Simulation summary

Task: estimate the r2SCAN with spin–orbit coupling result for free carriers (electrons) in BaSi2O2N2 in Pbcn.
Answer: Seebeck coefficient at 900 K (doping 1e+18 per cm³) -628 μV/K, Seebeck coefficient at 900 K (doping 1e+19 per cm³) -430 μV/K, Seebeck coefficient at 900 K (doping 1e+20 per cm³) -232 μV/K and Seebeck coefficient at 900 K (doping 1e+21 per cm³) -56 μV/K

Q: What does r2SCAN+rVV10 give for In2Se2S in C2/m?
A: The rms displacement along one axis at 0 K (In) is 0.043 Å, the rms displacement along one axis at 0 K (Se) is 0.045 Å and the rms displacement along one axis at 0 K (S) is 0.057 Å.

Q: What does r2SCAN with spin–orbit coupling give for HfS3 in P21/m?
A: The undoped conductivity over relaxation time (best conducting, 900 K) is 0.0042 ×10¹⁸ per Ω m s, the undoped conductivity over relaxation time (second, 900 K) is 0.0014 ×10¹⁸ per Ω m s and the undoped conductivity over relaxation time (third, 900 K) is 0.00016 ×10¹⁸ per Ω m s.

Task: estimate the r2SCAN with spin–orbit coupling result for valence-band holes in Sn2P2Se6 in P21/c (remark: The undoped crystal's own electrons and holes change the coefficient by 10 μV/K or more up to 10¹⁸ per cm³ at 900 K, and the second set's often at heavier doping and lower temperature too. Those values hang on the gap, and on giving electrons and holes the same relaxation time. r2SCAN usually makes a gap too narrow. HSE06 gives these bands a gap of 1.67 eV).
Answer: Seebeck coefficient at 300 K (doping 1e+18 per cm³) 562 μV/K, Seebeck coefficient at 300 K (doping 1e+19 per cm³) 365 μV/K, Seebeck coefficient at 300 K (doping 1e+20 per cm³) 182 μV/K and Seebeck coefficient at 300 K (doping 1e+21 per cm³) 68 μV/K